Calculated properties

CuPt-ordered GaAlAs2 (space group R3m), at 0.5 GPa
functional: MACE-MPA-0 (machine-learned potential)
remark: without LO-TO splitting
highest Γ-point phonon frequency: 334 cm-1

Cd2 Rh1 (space group P4/mmm), (001)-plane biaxial strain: +0.8%
functional: MACE-MPA-0 (machine-learned potential)
remark: without LO-TO splitting
highest Γ-point phonon frequency: 188 cm-1